Crystal  Space group  Case  Method  Remark  Result
Sr:Hf0.5Zr0.5O2 in the antipolar Pbca phase, 3.12 cation% Sr, with compensating V_O on 1.56% of O sites  -  polar-phase (001) in-plane lattice, ε∥ = 0%, this phase in its lowest-energy epitaxial orientation, single quasirandom Zr16Hf15SrO63 supercell  HSE06 on r2SCAN+rVV10 geometries  not checked against measurements  calculated Eg (counting any defect levels) 5.57 eV
clean GaN(10-10) surface  -  reaction PH3(g) → PH2* + H* (dissociative adsorption; PH2 goes to the Ga atom and H to the N atom) at two bonded surface atoms (bare Ga and bare N), periodic surface cell, 1.32 nm²  RPBE//r2SCAN+rVV10  r2SCAN+rVV10 missed its lab check on barriers  Ea from the adsorbed state 0.77 eV; ETS − E(separated reactants) 0.36 eV; reverse barrier 2.11 eV
Ga-Zn-O in the amorphous phase (Ga:Zn at. ratio 5:1)  -  Ga atom (bonded to 5 O; to 4 O without the defect; 3.77 Å from the defect) at an O vacancy (charge 0; the missing O was bonded to 2 Ga and 1 Zn; nearest metals Ga at 1.3 Å, Zn at 1.8 Å, Ga at 2.4 Å, Ga at 2.9 Å and Zn at 3.5 Å)  r²SCAN  not checked against measurements; a learned potential made the glass; with the core hole its sign may differ  Ga 1s XPS binding energy shift (initial-state approximation) referenced to the mean of all Ga sites in the defect-free film 0.06 eV; initial-state chemical shift of the Ga 1s XPS binding energy from the same atom's defect-free value 0.38 eV
bromellite (BeO)  -  Ce_{Be} center  DD-RSH-CAM  less sure for a partly filled d or f shell; a charge may not be stable; the host's gap may be too wide; not checked against measurements  transition level ε(0/−1) measured from the VBM 9.66 eV; transition level ε(0/−1) measured down from the CBM 2.01 eV; transition level ε(−1/−2) measured from the VBM 9.89 eV; transition level ε(−1/−2) measured down from the CBM 1.77 eV; transition level ε(−3/−4) measured from the VBM 11.56 eV; transition level ε(−3/−4) measured down from the CBM 0.10 eV
amorphous InGaZnO4 surface carrying 6.9 × 10¹⁴ OH/cm²  -  band of the In-O stretch of OH bonded to Ga and In (mixed with the bend of OH bonded to Ga and In; one mode per cell) at the reacting site before the step O-H* + O-AlCl2* → (O)2AlCl* + HCl (earlier: AlCl3 monomer binds at O-H and loses Cl as HCl), supercell cross-section 1.2 nm²  PBEsol  not checked against measurements; one small patch, and a learned potential made the glass; other bonds also changed, which the equation doesn't show; less sure, as it couples to atoms that were held  out-of-plane IR intensity per cell 0.6 km/mol
sapphire (Al2O3)  -  Ni_{i} center, charge +1, spin 1/2, about Ci symmetry, nucleus: Al with 6 O at 1.83 to 1.99 Å, 3.7 Å from the atom with the most spin, mean of 2 alike  PBEsol on HSE06 geometries  -  ²⁷Al quadrupolar coupling constant -3.73 MHz; N↑ − N↓ in the atom's Voronoi cell 0.000 electrons
rock-salt MgO  -  N_{O}-Na_{Mg} associate, charge +3, spin 1/2, about C1 symmetry, nucleus: O with 6 Mg at 1.88 to 2.21 Å, 3.13 Å from the atom with the most spin  r2SCAN on HSE06 geometries  -  ¹⁷O NQCC 0.77 MHz; N↑ − N↓ in the atom's Voronoi cell 0.005 electrons
bare Ir(111)  -  Mo atom (in Cl4Mo; bonded to 4 Cl, and to 2 Ir of the surface) of the adsorbed product of the step MoCl5 → MoCl4* + Cl*, coverage 0.98 per nm²  r2SCAN ΔSCF on r2SCAN+rVV10 geometries  not checked against measurements; the product may have lower forms; about the mean of a spin-split line; less sure for a transition metal in a compound  Mo 3d5/2 core-level shift vs. Mo bonded to 6 C in gaseous molybdenum hexacarbonyl (adsorbate-free surface work function added) -0.49 eV; initial-state part of the Mo 3d5/2 shift (relative to Mo bonded to 6 C in gaseous hexacarbonylmolybdenum, after adding the adsorbate-free surface's work function) 2.54 eV; final-state (screening) part of the Mo 3d5/2 shift (relative to Mo bonded to 6 C in gaseous hexacarbonylmolybdenum, after adding the adsorbate-free surface's work function) -3.03 eV
α-quartz SiO2  -  P_{Si}-H_{i} associate, total spin moment of 1 μB in the +1 charge state and 0 μB in the 0 charge state, with a metastable structure in the 0 charge state  HSE06  it has rearranged away from the named sites; one charge is never the lowest (negative U); one vibration describes it poorly; such barriers missed their lab check, and real ones can be far lower  Marcus barrier for electron capture in charge state +1 1.32 eV; classical hole capture barrier at charge 0 from the configuration coordinate diagram 0.41 eV; Marcus barrier height for hole trapping at the defect with charge 0 0.09 eV
Ga-Zn-O in the amorphous phase (Ga:Zn at. ratio 1:2)  -  O atom (bonded to 1 Ga and 3 Zn; 2.93 Å from the defect) at an O vacancy holding two H (charge +2; as one H on metal and a hydroxyl; the missing O was bonded to 1 Ga and 3 Zn; nearest metals Zn at 1.7 Å, Zn at 2.0 Å, Zn at 2.9 Å, Ga at 3.0 Å and Zn at 3.1 Å)  LAK on r2SCAN geometries  such values missed their lab check; a learned potential made the glass; includes a lasting rearrangement of the glass; the sign means little, as η is near 1  ¹⁷O quadrupolar coupling constant C_Q 3.50 MHz
Si-terminated hexagonal MoSi2(10-11) with adsorbed SiH3CH3  -  -  RPBE//rev-vdW-DF2  the same calculation in rev-vdW-DF2 missed its lab check  Ead (negative = bound) 0.15 eV; E_f [CH4(g)/SiH4(g)/H2(g) reference] 0.47 eV
monoclinic (P21/c) Hf0.5Zr0.5O2 with Gd on 12.5% of the cation sites and F on 6.25% of the anion sites  -  stress-free, one quasi-random Hf14Zr14Gd4O60F4 cell  r²SCAN  not checked against measurements  ⟨ε∞⟩ 4.50
an extra Au atom in amorphous SiO2  -  charge +3, mean over cells' lowest sites  r²SCAN  this method missed its lab check; a learned potential made the glass; charge or spin leaves the guest in some cells; an electronic state is unsure  shortest Au–X distance (X = any atom) 1.99 Å
HfZrO4  Pc  F_{O}-N_{O} associate, polar orthorhombic phase, Hf and Zr in alternate (001) planes, charge +1, spin 1/2, on the O site with 1 Hf and 2 Zr at a mean 2.11 Å and the O site with 2 Hf and 1 Zr at a mean 2.11 Å, about C1 symmetry, nucleus: Hf with 1 N at 2.11 Å and 6 O at 2.12 to 2.23 Å, 2.11 Å from the atom with the most spin  HSE06  this charge is never the stable one; the isotropic part lacks core polarization  smallest-magnitude principal value of the ¹⁷⁷Hf hyperfine tensor -23.9 MHz; ¹⁷⁷Hf HFC principal value Aii (second largest in magnitude) -25.5 MHz; hafnium-177 hyperfine interaction tensor eigenvalue farthest from zero -26.3 MHz
Ge DB (back bonds: 2 Ge, 1 O) + Cl near the Al2O3/Ge(001) interface  -  0.2 Å into the germanium from its lower (001) interface with Al2O3 (interface 2)  r²SCAN  one site in one model; shallow levels aren't counted; a lower structure may be missing  charge state stable for all Fermi levels in the Ge band gap 0.00 e
(001)-oriented polar orthorhombic Hf0.5Zr0.5O2 (space group Pca2_1) between short-circuited niobium-terminated NbN(111) electrodes  -  ordered alloy, 8 cation layers thick, NbN (NaCl structure) strained to the film's in-plane lattice, single-domain state, abrupt interfaces, polarization zero at cubic fluorite  spin-polarized r2SCAN+rVV10 on geometries relaxed without spin  the same calculation in r2SCAN+rVV10 missed its lab check; an electrode reconstructed; electrons in the film probably pin an interface's barrier; includes any change in the interface's bonding  ferroelectric modulation of the electron barrier height (polarisation away from minus towards the electrode) 0.54 eV
In-Ga-O in the amorphous phase (In:Ga at. ratio 2:1)  -  O atom (bonded to 2 In and 1 Ga at 1.88 to 2.15 Å), defect-free, melt-quenched sample 5  LAK on r2SCAN geometries  such values missed their lab check; a learned potential made the glass  ¹⁷O quadrupolar coupling constant C_Q 3.90 MHz
an extra Mg atom in hydrogenated amorphous silicon carbonitride (SiCN:H) with 21% H  -  charge +2, Fermi level at mid-gap, mean over cells' lowest sites  r²SCAN  not checked against measurements; the glass is a bond-switching model; the guest binds to a flaw of the glass in some cells  solution energy relative to bulk Mg -0.32 eV; dissolution energy with respect to a free Mg atom -2.03 eV
bare anatase TiO2(101)  -  reaction Ti(CF3COO)4* + 4 H* (on O) → Ti vacancy holding 4 H + Ti(CF3COO)4(g) at a top Ti atom (originally bonded to 5 O), 1.55 nm² cell  HSE06-D3(BJ)//r2SCAN+rVV10  not checked against measurements; a state may be metastable; the last uptake includes an O atom's return to its site  E_des of the etch product 4.65 eV
monoclinic P21/c ZrO2 co-doped with Sc (6.25%) and W (3.12%) on the cation sublattice  -  zero external stress, random alloy modelled by one Zr29Sc2WO64 SQS  HSE06  -  average clamped static dielectric constant 19.7; lowest principal low-frequency permittivity at constant strain, electronic plus ionic 16.3; ε2^S (static, ε1^S ≤ ε2^S ≤ ε3^S, principal values) 20.4; largest principal static dielectric constant at fixed strain 22.3
gas-phase TaHCl4 + AlH3 ligand-exchange product complex before dissociation into TaH2Cl3 and AlH2Cl  -  multiplicity: singlet  ωB97X-D3(BJ)  -  r_Ta–Cl (bond cleaved in the reaction) 4.22 Å; Mayer bond index of the Ta-Cl bond that the reaction cleaves 0.00; r_Al–H (bond cleaved in the reaction) 1.72 Å; Mayer bond index of the Al-H bond that the reaction cleaves 0.40; Ta–H distance (bond formed in the reaction) 1.87 Å; Mayer bond order for the tantalum–hydrogen bond established in the course of the reaction 0.53
S at the Σ9 (114)[1-10] symmetric tilt grain boundary in fcc Rh  -  GB solute coverage = 0.82 atoms nm⁻²  PBEsol  the same calculation in r2SCAN missed its lab check  impurity segregation energy at its preferred segregation site, relative to its preferred site in bulk rhodium (negative if bound) -0.95 eV
Si2Cl6 adsorbate on Co/Si-terminated CoSi(100) with a preadsorbed iPr-dad density of 0.6 nm⁻²  -  1.56 nm² cell, iPr-dad: 1,4-diisopropyl-1,4-diazabutadiene  optB88-vdW//rev-vdW-DF2  the same calculation in rev-vdW-DF2 missed its lab check on clean surfaces; an adsorbed state may be short-lived; the clean surface's cell may differ in width  change in E_ads with respect to the pristine surface (positive = less strongly bound) -0.03 eV
Pd solute at the (10-11)[1-210] symmetrical tilt grain boundary in hcp Ru  -  most energetically favourable site, 1 impurity atom per 0.66 nm²  r²SCAN  -  solute-to-nearest-Ru distance for the Pd solute 2.64 Å; net atomic charge of the Pd solute (Bader) -0.27 e; atomic volume of the Pd solute (Voronoi) 14.6 Å^3